[hybrid DFT (HSE06)] Sn₂AuNi₃Sb (space group P1): density of electronic states g(E) within roughly 0.4 eV on either side of the Fermi level = 0.334 states/eV per atom
[DFT (PBEsol)] TiZrN₂ (space group P3m1): density of electronic states g(E) within roughly 0.4 eV on either side of the Fermi level = 0.359 states/eV per atom
[r2SCAN+rVV10] TiHf₆C₅N₂ (space group Cm), neutral C-site vacancy (V_C) (site 1 of 5), 42-atom cell (remark: doubtful: the average over energy may be far from the value at the Fermi level itself, and can even change the other way): density of electronic states g(E) within roughly 0.4 eV on either side of the Fermi level = 0.188 states/eV per atom
[hybrid DFT (HSE06)] CaSr₄O₅ (space group I4/m), (110) surface plane, 16.9 Å film: IP = 4.20 eV
[HSE12] CuAu₆V (space group Pmmm), substitutional Ag impurity at the Cu site (Ag_Cu), 1 in 4: density of electronic states g(E) within roughly 0.4 eV on either side of the Fermi level = 0.286 states/eV per atom, total spin magnetic moment of the cell = 0.000 Bohr magnetons, largest local spin magnetic moment μ_spin = 2.636 Bohr magnetons
[MACE-MPA-0 (machine-learned potential)] VOF (space group P4₁2₁2), (001) surface plane, 9.1 Å film: surface formation energy = 1.44 J/m²
[r2SCAN+D3(BJ)] CdKN₃O₆ (space group R3), neutral N-site vacancy (V_N), 33-atom cell, from the pure elements: defect formation energy = 1.39 eV
[PBEsol+U] CuK₂O₂ (space group I4/mmm), (110) surface plane, 10.9 Å film (remark: doubtful: it includes the strain energy of another functional's geometry): surface formation energy = 0.18 J/m²
[r2SCAN+rVV10] AuTlS2 (space group P4/mbm): theoretical energy separation between the highest filled and lowest empty states = 0.000 eV
[DFT (PBEsol)] CuGeF₆ (space group P1̄), neutral F-site vacancy (V_F) (site 2 of 3), 32-atom cell: theoretical largest energy gap near the Fermi level = 1.836 eV, theoretical energy separation between the highest filled and lowest empty states = 0.000 eV
[BEEF-vdW] W₄BaO₁₂ (space group Im3̄m) (remark: doubtful: the k-mesh, or the interpolation on it, may be too coarse): density of electronic states g(E) within roughly 0.4 eV on either side of the Fermi level = 0.170 states/eV per atom
[rVV10] NbZr₂Se₆ (space group C2/m), nanosheet, 1 layer: density of electronic states g(E) within roughly 0.2 eV on either side of the Fermi level = 0.403 states/eV per atom
[TM] Cu₅PdBaP₂ (space group P4/mmm), neutral P-site vacancy (V_P), 36-atom cell, from the pure elements (remark: doubtful: it includes the strain energy of another functional's geometry): defect formation energy = 2.28 eV
[DFT (PBEsol)] Pd₄Nb (space group I4/m): K0 = 218 GPa
[EAM (force field)] Ni₅PdFe₆ (space group Cmmm): polycrystalline shear modulus in the Voigt-Reuss-Hill approximation = 47.76 GPa, VRH-averaged elastic modulus E = 128.5 GPa, Hill-averaged Poisson ratio = 0.345, polycrystalline longitudinal elastic wave velocity vl = 4.827 km/s, transverse elastic wave velocity in the polycrystal = 2.345 km/s, elastic Debye temperature θD = 345.4 K
[hybrid DFT (HSE06)] KRbCl₂ (space group Fm3̄m), substitutional Na impurity at the Rb site (Na_Rb), 1 in 8: theoretical largest energy gap near the Fermi level = 6.168 eV, theoretical energy separation between the highest filled and lowest empty states = 6.168 eV
[DFT (PBEsol)] ZnCaAsH (space group R3̄m): average volume per atom = 17.3 Å³ per atom
[TASK] SnAu₈ (space group I4/mmm), (110) surface plane, 12.5 Å film: electron work function = 4.63 eV
[DFT (PBEsol)] CuAg₂Mg₄ (space group R3̄m), neutral Mg-site vacancy (V_Mg) (13-fold site), 28-atom cell, from the pure elements: defect formation energy = 1.13 eV
[hybrid DFT (HSE06)] Ni₄Co₄Mn (space group I4/mmm) (remark: doubtful: it includes the strain energy of another functional's geometry): ΔHf = -0.09 eV atom⁻¹
[SCAN] Zr5Sb4 (space group P63/mcm), Hf substituting for Zr (7-fold site), 10% Hf: density of electronic states g(E) within roughly 0.4 eV on either side of the Fermi level = 0.566 states/eV per atom
[DFT (r2SCAN)] Zn₄HgCd₃S₈ (space group Pm), substitutional Au impurity at the Zn site (Au_Zn) (site 1 of 4), 1 in 8: a-axis lattice constant = 6.881 angstrom, lattice parameter b = 3.976 angstrom, lattice constant c = 13.41 angstrom, mean distance between the dopant and its 4 nearest neighbours = 2.482 angstrom, ΔV/V (per-atom volumes) = 0.694 %
[r2SCAN+D3(BJ)] Th3P4-type Pa₃As₄, substitutional Sb impurity at the As site (Sb_As), 1 in 16: energy of substitution = 1.27 eV
[r2SCAN+rVV10] Ir₃Cr (space group P6₃/mmc): average volume per atom = 13.5 Å³ per atom